crystal & symmetry & functional & mean density of states in a window of roughly ±0.4 eV centred on E$_F$ [states/eV per atom] \\
\hline
V3Ta2NbC6 & P4mm & AM05 & 0.480 \\